Computed values

Calculations on a neutral O vacancy in Li4CuAl3O8 (space group R-3m) with r2SCAN meta-GGA yield a change of the net moment by a vacancy of 0.90 μB.
With r2SCAN meta-GGA, we obtain for neutral Vac_O in V₂SnO₇ (space group Pa3̄, no. 205) a change of the net moment by a vacancy of 0.00 μB.